{"formula": "Sr2Ga3Ge", "sg": "Fmmm", "xc": "r2SCAN meta-GGA", "absorptive part ε_2 of the interband dielectric function averaged from 800 to 2500 nm": 12}